Calculated properties

An O atom occupying a F lattice site in LiF2H (R-3m) (1 in 16) was studied in HSE06, where its net spin moment of the cell equals 1 μB and its largest spin moment on one atom equals 0.760 μB.
Within r2SCAN+D3(BJ)-ATM, neutral Br on the Bi site in BaCaBiBr (R-3m) (32-atom cell) is found to have a net spin moment of the cell of 2 μB and a largest spin moment on one atom of 0.116 μB.
A Pd atom occupying a Si lattice site (site 6 of 8) in 24R-silicon carbide (12.5% Pd) was studied in HSE06 (remark: doubtful), where its net spin moment of the cell equals 0.080 μB.
The neutral H self-interstitial in Rb2H2SeO2Cl4 (Cmc2_1) (44-atom cell) was studied in LDA, where its net spin moment of the cell equals 1 μB and its largest spin moment on one atom equals 0.487 μB.
A neutral Cl monovacancy in a sheet of CaPb2O2Cl2 (35-atom cell) was studied in LDA, where its net spin moment of the cell equals 1 μB and its largest spin moment on one atom equals 0.291 μB.
Within r2SCAN, a neutral P monovacancy (site 2 of 4) in InGa6P4As3 (Cm) (42-atom cell) (remark: doubtful: the moment doesn't fit the electron count, so bands are partly filled on this k-mesh) is found to have a net spin moment of the cell of 0.875 μB and a largest spin moment on one atom of 0.099 μB.
A neutral Rb vacancy in Rb2CrH5 (P4/mmm) (32-atom cell) was studied in TM (remark: not the ground state), where its net spin moment of the cell equals 11 μB and its largest spin moment on one atom equals 2.711 μB.
The neutral Sb self-interstitial in CsKAgSb (P2_1/m) (32-atom cell) was studied in CAM-B3LYP, where its net spin moment of the cell equals 1 μB and its largest spin moment on one atom equals 0.251 μB.
A Se atom occupying a Sn lattice site in inverse perovskite Sr3SnO (1 in 8) was studied in TM, where its net spin moment of the cell equals 0.000 μB and its largest spin moment on one atom equals 0.000 μB.
An As atom occupying an O lattice site (site 2 of 2) in beta-BeH2O2 (1 in 16) was studied in r2SCAN+D3(BJ)-ATM, where its net spin moment of the cell equals 1 μB.
A neutral As vacancy (next to 3 Sc and 3 Y) in Y5Sc3As8 (R-3m) (32-atom cell) was studied in AM05 (remark: doubtful), where its net spin moment of the cell equals 0.256 μB and its largest spin moment on one atom equals 0.015 μB.
A Nb atom occupying a S lattice site in tavorite LiFeSO4F (1 in 4) was studied in r2SCAN+rVV10 (remark: doubtful), where its net spin moment of the cell equals 0.160 μB and its largest spin moment on one atom equals 3.687 μB.
Within PBEsol, a neutral Rb monovacancy in Rb3OI (P6_3/mmc) (30-atom cell) is found to have a net spin moment of the cell of 1 μB and a largest spin moment on one atom of 0.239 μB.
A Br atom occupying an O lattice site (2-fold site) in MgV2O6 (magnesium metavanadate) (C2/m) (1 in 36) was studied in r2SCAN, where its net spin moment of the cell equals 0.998 μB and its largest spin moment on one atom equals 0.881 μB.
Within LDA, a P atom occupying an O lattice site (next to 2 Ba and 2 La) in BaLa2O4 (Cmcm) (6.25% P) is found to have a net spin moment of the cell of 1.004 μB and a largest spin moment on one atom of 0.295 μB.
Within r2SCAN, a Zn atom occupying an Al lattice site in AlB2N3 (P6_3mc) (12.5% Zn) (remark: doubtful) is found to have a net spin moment of the cell of 0.360 μB and a largest spin moment on one atom of 0.071 μB.
A neutral N monovacancy (site 4 of 4) in Al3N2P (Cm) (36-atom cell) was studied in r2SCAN, where its net spin moment of the cell equals 1 μB and its largest spin moment on one atom equals 0.062 μB.
Neutral Te on the Bi site in a sheet of SiBiTe3 (30-atom cell) was studied in optB86b-vdW (remark: doubtful: the moment doesn't fit the electron count, so bands are partly filled on this k-mesh), where its net spin moment of the cell equals 0.708 μB and its largest spin moment on one atom equals 0.175 μB.
Within AM05, Ge substituting for Bi (site 1 of 2) in KNaMg2Bi2 (P4mm) (1 in 8) (remark: doubtful) is found to have a net spin moment of the cell of 0.267 μB and a largest spin moment on one atom of 0.072 μB.
Within r2SCAN+rVV10, a Cu atom occupying a Zn lattice site in Rb3ZnH5 (I4/mcm) (1 in 4) is found to have a net spin moment of the cell of 1 μB and a largest spin moment on one atom of 0.370 μB.
Within r2SCAN+D3(BJ), neutral Bi on the Se site (site 2 of 2) in HBiSe2O6 (Cmc2_1) (60-atom cell) is found to have a net spin moment of the cell of 1 μB and a largest spin moment on one atom of 0.186 μB.
A neutral Ge monovacancy (site 2 of 2) in LaGe2NbO8 (I-4) (60-atom cell) was studied in PBEsol, where its net spin moment of the cell equals 4 μB and its largest spin moment on one atom equals 0.461 μB.
A N atom occupying an O lattice site (site 1 of 4) in Gd3SbO7 (Cmcm) (1 in 28) was studied in PBEsol (remark: doubtful), where its net spin moment of the cell equals 83 μB and its largest spin moment on one atom equals 6.864 μB.
A Fe atom occupying a Mo lattice site (next to 2 S and 4 Te) in TiMo3S2Te6 (Pm) (1 in 6) was studied in HISS, where its net spin moment of the cell equals 1.879 μB and its largest spin moment on one atom equals 3.233 μB.
A Br atom occupying a S lattice site (next to 2 Cr and 1 Sb) in CrSbS3 (chromium antimony trisulfide) (Pnma) (1 in 24) was studied in PBEsol (remark: doubtful: the moment doesn't fit the electron count, so bands are partly filled on this k-mesh), where its net spin moment of the cell equals 23.44 μB and its largest spin moment on one atom equals 2.697 μB.
A neutral N monovacancy (site 4 of 4) in SrMg3SnN4 (Cm) (27-atom cell) was studied in r2SCAN, where its net spin moment of the cell equals 1 μB and its largest spin moment on one atom equals 0.057 μB.
Within r2SCAN+D3(BJ), the neutral Cu self-interstitial in Cs2Cu3HfF12 (R-3m) (36-atom cell) (remark: not the ground state) is found to have a net spin moment of the cell of 5 μB and a largest spin moment on one atom of 0.726 μB.
A neutral Cd vacancy (site 3 of 4) in Mg2Cd4SeTe5 (Pmm2) (24-atom cell) was studied in r2SCAN+D3(BJ) (remark: doubtful: the moment doesn't fit the electron count, so bands are partly filled on this k-mesh), where its net spin moment of the cell equals 1.216 μB and its largest spin moment on one atom equals 0.276 μB.
Within LDA, Mn substituting for Cu in Cu2CdSnTe4 (I-42m) (10% Mn) (remark: doubtful: the moment doesn't fit the electron count, so bands are partly filled on this k-mesh) is found to have a net spin moment of the cell of 4.75 μB and a largest spin moment on one atom of 4.550 μB.
A Hf atom occupying a La lattice site in LaIrH6 (R-3m) (1 in 4) was studied in HSE06 (remark: doubtful), where its net spin moment of the cell equals 0.250 μB and its largest spin moment on one atom equals 0.124 μB.
Within PBEsol, a Fe atom occupying a Mn lattice site in Na2MnGeO4 (Pc) (1 in 4) is found to have a net spin moment of the cell of 19.07 μB and a largest spin moment on one atom of 4.024 μB.
Within MS2, a Cr atom occupying a Si lattice site (site 3 of 4) in SnSi2N4 (Pm) (1 in 8) is found to have a net spin moment of the cell of 2 μB and a largest spin moment on one atom of 1.734 μB.